Simulation summary

At the r²SCAN+D3(BJ)-ATM level, NaLi2O3 (R32) shows an electron band mass of 0.69 m0.
At the DFT (LDA) level, TlCuTe (P4/nmm) (remark: doubtful: it relaxed to a cell whose proportions differ from the given one's by over 8%) shows an electron band mass of 0.20 m0.
According to DFT (r2SCAN), ScGaAl2N4 (P3m1) has an electron band mass of 0.96 m0.
At the mBJ level, Mg6BeSe3Te4 (R3m) shows an electron band mass of 0.26 m0.
At the DFT (r2SCAN) level, CeSnO4 (P4/nmm) (2 + 2 superlattice) shows an electron band mass of 0.34 m0.
According to DFT (PBEsol), ordered Ga0.25Al0.75Sb0.75As0.25 (Pmm2) (remark: doubtful) has an electron band mass of 0.07 m0.
At the DFT (r2SCAN) level, Cd2HgZnS3Se (Pm) shows an electron band mass of 0.12 m0.
At the HLE17 level, ordered Sc0.5In0.25Al0.25N (P4mm) shows an electron band mass of 0.36 m0.